{"formula": "amorphous Ga-Zn-O with Ga:Zn = 2:1", "case": "O atom (bonded to 2 Ga and 1 Zn; 3.86 Å from the defect) at interstitial H (charge -1; as H on metal; nearest metals Zn at 1.7 Å, Ga at 1.7 Å, Ga at 2.8 Å, Ga at 3.0 Å and Ga at 3.4 Å)", "xc": "HSE06 on r²SCAN geometries", "remark": "such values missed their lab check; a learned potential made the glass; usually not the lowest form at this charge", "¹⁷O quadrupolar coupling constant C_Q [MHz]": 6.73}
{"formula": "In-Ga-Zn oxide (amorphous, 1:4:1 metal atomic ratio)", "case": "O atom (bonded to 3 Ga; 3.67 Å from the defect) at interstitial H (charge +1; as a hydroxyl; nearest metals Ga at 2.3 Å, Ga at 2.4 Å, Ga at 2.7 Å, Ga at 3.0 Å and Ga at 3.0 Å)", "xc": "LAK on r²SCAN geometries", "remark": "such values missed their lab check; a learned potential made the glass", "¹⁷O quadrupolar coupling constant C_Q [MHz]": 4.59}
{"formula": "amorphous InGaZnO4 generated with a cooling rate of 270 K/ps", "case": "O atom (bonded to 3 In and 1 Ga; 2.75 Å from the defect) at an O vacancy with one H 2.3 Å away (charge -1; as H on metal; the missing O was bonded to 2 In and 2 Zn; the metals nearest to the vacant site are Zn at 1.6 Å, In at 1.8 Å, Zn at 1.9 Å, In at 2.3 Å and Ga at 3.4 Å)", "xc": "LAK on r²SCAN geometries", "remark": "such values missed their lab check; a learned potential made the glass; it may ionize in a larger cell; metals trap two of the electrons, and in HSE06 such forms are almost never as stable as charge +1", "¹⁷O quadrupolar coupling constant C_Q [MHz]": 2.86}
{"formula": "amorphous In-Zn-O with In:Zn = 2:1", "case": "O atom (of a hydroxyl; neighbours Zn at 1.96 Å (which has 4 O), In at 2.18 Å (6 O); H at 0.979 Å; 0.98 Å from the defect) at interstitial H (charge +1; as a hydroxyl; nearest metals Zn at 2.4 Å, Zn at 2.5 Å, In at 2.6 Å, Zn at 2.6 Å and Zn at 3.0 Å)", "xc": "r2SCAN", "remark": "such values missed their lab check; a learned potential made the glass", "¹⁷O quadrupolar coupling constant C_Q [MHz]": -5.59, "quadrupolar asymmetry": 0.66}
{"formula": "amorphous In-Zn-O with In:Zn = 1:2", "case": "O atom (bonded to 1 In and 2 Zn; to 2 In and 1 Zn without the defect; 2.73 Å from the defect) at interstitial H (charge -1; as a hydroxyl; nearest metals Zn at 2.5 Å, In at 2.8 Å, Zn at 2.9 Å, Zn at 3.1 Å and In at 3.1 Å)", "xc": "HSE06 on r²SCAN geometries", "remark": "such values missed their lab check; a learned potential made the glass; it may ionize in a larger cell; metals trap two of the electrons, and in HSE06 such forms are almost never as stable as charge +1", "¹⁷O quadrupolar coupling constant C_Q [MHz]": 4.54}
{"formula": "In-Ga-Zn oxide (amorphous, 3:1:2 metal atomic ratio)", "case": "O atom (bonded to 4 In; 2.75 Å from the defect) at an O vacancy with one H 3.3 Å away (charge -1; as H on metal; the missing O was bonded to 3 In and 1 Zn; the metals nearest to the vacant site are In at 1.7 Å, In at 2.1 Å, In at 2.5 Å, In at 2.7 Å and Zn at 3.7 Å)", "xc": "HSE06 on r²SCAN geometries", "remark": "such values missed their lab check; a learned potential made the glass; it may ionize in a larger cell; metals trap two of the electrons, and in HSE06 such forms are almost never as stable as charge +1", "¹⁷O quadrupolar coupling constant C_Q [MHz]": 2.78}
{"formula": "amorphous In-Ga-O with In:Ga = 1:1", "case": "O atom (bonded to 1 In and 2 Ga; 3.33 Å from the defect) at interstitial H (charge +1; as a hydroxyl; nearest metals In at 2.7 Å, In at 2.7 Å, In at 2.8 Å, Ga at 3.0 Å and Ga at 3.4 Å)", "xc": "LAK on r²SCAN geometries", "remark": "such values missed their lab check; a learned potential made the glass", "¹⁷O quadrupolar coupling constant C_Q [MHz]": 4.91}
{"formula": "In-Ga-Zn oxide (amorphous, 2:3:1 metal atomic ratio)", "case": "O atom (bonded to 1 In and 2 Ga; 3.44 Å from the defect) at an O vacancy holding one H (charge +1; as H on metal; the missing O was bonded to 3 In; nearest metals In at 2.0 Å, In at 2.1 Å, In at 2.4 Å, Ga at 3.1 Å and Zn at 3.3 Å)", "xc": "r2SCAN", "remark": "such values missed their lab check; a learned potential made the glass", "¹⁷O quadrupolar coupling constant C_Q [MHz]": 4.24, "quadrupolar asymmetry": 0.82}
{"formula": "In-Ga-Zn oxide (amorphous, 2:1:2 metal atomic ratio)", "case": "O atom (bonded to 2 In, 1 Ga and 1 Zn; 3.81 Å from the defect) at interstitial H (charge -1; as a hydroxyl; nearest metals In at 2.7 Å, Zn at 2.7 Å, Zn at 2.7 Å, Ga at 2.9 Å and Zn at 3.0 Å)", "xc": "r2SCAN", "remark": "such values missed their lab check; a learned potential made the glass; metals trap two of the electrons, and in HSE06 such forms are almost never as stable as charge +1; includes a lasting rearrangement of the glass", "¹⁷O quadrupolar coupling constant C_Q [MHz]": -2.20, "quadrupolar asymmetry": 0.38}
{"formula": "amorphous In-Ga-O with In:Ga = 2:1", "case": "O atom (bonded to 4 In; 2.73 Å from the defect) at an O vacancy holding one H (charge +1; as H on metal; the missing O was bonded to 4 In; nearest metals In at 2.1 Å, In at 2.1 Å, In at 2.4 Å, In at 2.5 Å and Ga at 3.4 Å)", "xc": "LAK on r²SCAN geometries", "remark": "such values missed their lab check; a learned potential made the glass", "¹⁷O quadrupolar coupling constant C_Q [MHz]": 3.50}
{"formula": "In-Ga-Zn oxide (amorphous, 5:1:6 metal atomic ratio)", "case": "O atom (bonded to 1 In and 3 Zn; 2.59 Å from the defect) at an O vacancy with one H 3.3 Å away (charge -1; as H on metal; the missing O was bonded to 2 In and 2 Zn; the metals nearest to the vacant site are In at 1.6 Å, Zn at 1.8 Å, Zn at 2.0 Å, Zn at 2.3 Å and Zn at 3.6 Å)", "xc": "HSE06 on r²SCAN geometries", "remark": "such values missed their lab check; a learned potential made the glass; it may ionize in a larger cell; metals trap two of the electrons, and in HSE06 such forms are almost never as stable as charge +1", "¹⁷O quadrupolar coupling constant C_Q [MHz]": 2.51}
{"formula": "In-Ga-Zn oxide (amorphous, 1:3:2 metal atomic ratio)", "case": "O atom (bonded to 3 Ga; 3.04 Å from the defect) at an O vacancy (charge 0; the missing O was bonded to 2 Ga and 1 Zn; nearest metals Ga at 1.5 Å, Ga at 1.5 Å, Zn at 2.0 Å, Ga at 2.9 Å and Zn at 3.5 Å)", "xc": "r2SCAN", "remark": "such values missed their lab check; a learned potential made the glass", "¹⁷O quadrupolar coupling constant C_Q [MHz]": 5.89, "quadrupolar asymmetry": 0.40}